baddeleyite-type hafnia, nearest-neighbor V$_{Hf}$–V$_{O}$ pair, charge -3, spin 1/2, on the O site with 3 Hf at a mean 2.08 Å, about C1 symmetry, nucleus: O with 4 Hf at 2.12 to 2.26 Å, 4.88 Å from the atom with the most spin | r²SCAN on HSE06 geometries (remark: the sign means little, as η is near 1) | C$_{Q}$(¹⁷O): -0.78 MHz